Simulation summary

When Cr incorporated on the Mn sublattice in MnPdO4 [P-1] (site fraction 1/6) is calculated with r2SCAN, the total spin magnetic moment of the cell is 1 μ_B and the largest local spin magnetic moment μ_spin is 2.522 μ_B.
We ran HLE17 on Ag incorporated on the Mg sublattice in anhydrous magnesium sulfate (MgSO4) [Pmn21] (site fraction 1/4) and found that its total spin magnetic moment of the cell is 0.999 μ_B and its largest local spin magnetic moment μ_spin is 0.403 μ_B.
When In substituting for Cd (site 1 of 3) in Mg2Cd3ZnS6 [P3m1] (1 in 12) is calculated with PBEsol (remark: doubtful: the moment doesn't fit the electron count, so bands are partly filled on this k-mesh), the total spin magnetic moment of the cell is 0.556 μ_B and the largest local spin magnetic moment μ_spin is 0.103 μ_B.
We ran PBEsol on Sn substituting for Bi in K2AgBi [Cmcm] (1 in 8) and found that its total spin magnetic moment of the cell is 1 μ_B and its largest local spin magnetic moment μ_spin is 0.221 μ_B.
When Pt substituting for Mn in NaMnSi2O6 [C2/c] (1 in 4) is calculated with PBEsol, the total spin magnetic moment of the cell is 13 μ_B and the largest local spin magnetic moment μ_spin is 3.798 μ_B.
We ran PBEsol on Mn incorporated on the Sc sublattice in delafossite ScCuO2 [R-3m] (site fraction 1/13) and found that its total spin magnetic moment of the cell is 4 μ_B and its largest local spin magnetic moment μ_spin is 3.461 μ_B.
When neutral Te on the In site (site 4 of 4) in In4Ga4Se7Te [P1] (supercell size: 32 atoms) is calculated with LDA, the total spin magnetic moment of the cell is 1 μ_B and the largest local spin magnetic moment μ_spin is 0.416 μ_B.
When N incorporated on the O sublattice (site 5 of 5) in Li4TeO5 [P-1] (site fraction 1/20) is calculated with r2SCAN+rVV10, the total spin magnetic moment of the cell is 1 μ_B and the largest local spin magnetic moment μ_spin is 0.685 μ_B.
We ran PBEsol on Ag incorporated on the Zr sublattice in zirconium(IV) oxide (ZrO2) [P42/nmc] (site fraction 1/8) and found that its total spin magnetic moment of the cell is 1 μ_B and its largest local spin magnetic moment μ_spin is 0.274 μ_B.
When Nb incorporated on the Hf sublattice in Y2HfO5 [C2/c] (site fraction 1/4) is calculated with PBEsol, the total spin magnetic moment of the cell is 1 μ_B and the largest local spin magnetic moment μ_spin is 0.457 μ_B.
We ran r2SCAN on P incorporated on the Se sublattice in CoSeBr [P-1] (site fraction 1/12) and found that its total spin magnetic moment of the cell is 1 μ_B and its largest local spin magnetic moment μ_spin is 0.458 μ_B.
We ran r2SCAN+rVV10 on Si incorporated on the Mo sublattice in epsilon-molybdic anhydride (site fraction 1/8) and found that its total spin magnetic moment of the cell is 2 μ_B and its largest local spin magnetic moment μ_spin is 1.103 μ_B.
When Al incorporated on the Ge sublattice (site 1 of 2) in ZrTiGe2O8 [P2] (site fraction 1/4) is calculated with LDA (remark: doubtful: the moment doesn't fit the electron count, so bands are partly filled on this k-mesh), the total spin magnetic moment of the cell is 0.547 μ_B and the largest local spin magnetic moment μ_spin is 0.062 μ_B.
When Zn substituting for Bi in Rb2LaBiSe4 [P2/m] (1 in 4) is calculated with r2SCAN, the total spin magnetic moment of the cell is 1 μ_B and the largest local spin magnetic moment μ_spin is 0.376 μ_B.
When Ir incorporated on the Nb sublattice (site 1 of 2) in bismuth orthoniobate (BiNbO4) [P-1] (site fraction 1/4) is calculated with r2SCAN+D3(BJ), the total spin magnetic moment of the cell is 2 μ_B and the largest local spin magnetic moment μ_spin is 0.799 μ_B.
We ran r2SCAN on N substituting for O (site 1 of 7) in LiCrP2O7 [P21] (1 in 28) and found that its total spin magnetic moment of the cell is 11 μ_B and its largest local spin magnetic moment μ_spin is 2.560 μ_B.
We ran LDA on a neutral Hf vacancy in HfSe5 [Cmcm] (36-atom cell) (remark: doubtful) and found that its total spin magnetic moment of the cell is 0.001 μ_B and its largest local spin magnetic moment μ_spin is 0.000 μ_B.
We ran r2SCAN+D3(BJ)-ATM on Sb incorporated on the Ir sublattice in Ca4IrO6 [R-3c] (site fraction 1/4) and found that its total spin magnetic moment of the cell is 2 μ_B and its largest local spin magnetic moment μ_spin is 0.516 μ_B.
When N substituting for O (site 5 of 6) in CdZn5O6 [Cm] (8.33% N) is calculated with PBEsol, the total spin magnetic moment of the cell is 0.928 μ_B and the largest local spin magnetic moment μ_spin is 0.335 μ_B.
When Sb incorporated on the S sublattice in CsIrS2 [P63/mmc] (site fraction 1/16) is calculated with PBEsol (remark: doubtful: the moment doesn't fit the electron count, so bands are partly filled on this k-mesh), the total spin magnetic moment of the cell is 0.778 μ_B and the largest local spin magnetic moment μ_spin is 0.114 μ_B.
When In substituting for Pb in alpha-PbO [P4/nmm] (1 in 16) is calculated with rev-vdW-DF2, the total spin magnetic moment of the cell is 0.999 μ_B and the largest local spin magnetic moment μ_spin is 0.232 μ_B.
When Ta incorporated on the Mo sublattice (site 3 of 3) in TiMo3S7Te [P3m1] (site fraction 1/9) is calculated with HSE06 (remark: doubtful: the cells may be in different spin or electronic states, so their differences needn't come from the stated change), the total spin magnetic moment of the cell is 1.891 μ_B and the largest local spin magnetic moment μ_spin is 0.482 μ_B.
We ran rev-vdW-DF2 on Sn incorporated on the Al sublattice in Mg2Al2Se5 [P-3m1] (site fraction 1/8) (remark: doubtful: the moment doesn't fit the electron count, so bands are partly filled on this k-mesh) and found that its total spin magnetic moment of the cell is 0.556 μ_B and its largest local spin magnetic moment μ_spin is 0.112 μ_B.
When Pb incorporated on the Bi sublattice in TlCu2BiCl6 [R-3] (site fraction 1/4) is calculated with WC, the total spin magnetic moment of the cell is 0.997 μ_B and the largest local spin magnetic moment μ_spin is 0.105 μ_B.
When a neutral Ga-site vacancy (site 1 of 2) in In2GaN3 [R3] (supercell size: 24 atoms) is calculated with PBEsol, the total spin magnetic moment of the cell is 2.996 μ_B and the largest local spin magnetic moment μ_spin is 0.581 μ_B.
When a neutral B interstitial in Ga3Al4BN8 [Cm] (supercell size: 48 atoms) is calculated with BLYP, the total spin magnetic moment of the cell is 1 μ_B and the largest local spin magnetic moment μ_spin is 0.270 μ_B.
We ran AK13 on Pt incorporated on the Co sublattice (site 1 of 2) in Ca3Co2O6 [R-3c] (site fraction 1/8) and found that its total spin magnetic moment of the cell is 11 μ_B and its largest local spin magnetic moment μ_spin is 2.798 μ_B.
When a neutral Al-site vacancy in SnAl2O4 [Ama2] (supercell size: 42 atoms) is calculated with r2SCAN, the total spin magnetic moment of the cell is 1 μ_B and the largest local spin magnetic moment μ_spin is 0.175 μ_B.
We ran LDA+U on Sc substituting for Np in a sheet of NpSeO5 (1 in 4) and found that its total spin magnetic moment of the cell is 0.000 μ_B and its largest local spin magnetic moment μ_spin is 0.000 μ_B.
When neutral H at an interstitial site in Li2MnTeO6 [C2] (supercell size: 30 atoms) is calculated with MS1, the total spin magnetic moment of the cell is 10 μ_B and the largest local spin magnetic moment μ_spin is 3.635 μ_B.
When Na substituting for Y in M'-YTaO4 [P2/c] (1 in 4) is calculated with r2SCAN+rVV10, the total spin magnetic moment of the cell is 2 μ_B and the largest local spin magnetic moment μ_spin is 0.473 μ_B.
When a neutral La-site vacancy in BaLa2RuO6 [R-3] (supercell size: 40 atoms) is calculated with r2SCAN, the total spin magnetic moment of the cell is 11 μ_B and the largest local spin magnetic moment μ_spin is 1.838 μ_B.